According to RPBE, Cl occupying Mo sites at the coincidence-lattice interface of tetragonal MoSi2(110) against N-terminated TiN(111) (solute coverage 1 atom per 0.71 nm², 4:9 coincidence cell, 0.1° rotation, TiN strained 0.9% and 0.6%) (remark: the same calculation in r2SCAN missed its lab check; an idealized interface, with no sites tried inside the TiN; the fracture surfaces are metastable) has a change in Griffith work of interfacial separation per solute atom (Rice-Wang, negative if embrittling), solute on the MoSi2 fracture surface of -5.69 eV.